Calculated properties

1. InCu4Sn (space group F-43m), on the lattice of AgCu4Sn: r2SCAN resistivity at 300 K 7.0 μΩ cm
2. platinum lead sulfide PtPbS (space group Pca21, No. 29): HSE06 (remark: doubtful: it includes the strain energy of another functional's geometry) energy of formation -0.44 eV per atom
3. scandium niobium oxide ScNbO4 (space group C2/c, No. 15): PBEsol mean electron mass 1.37 electron masses
4. VMo2 intermetallic (space group I4/mmm, No. 139): r2SCAN elastic constant C13 151.6 GPa, elastic constant C33 446.3 GPa, elastic constant C44 78.25 GPa, Poisson's ratio (Hill average) 0.319, longitudinal speed of sound in a polycrystal 6.519 km/s, transverse speed of sound in a polycrystal 3.358 km/s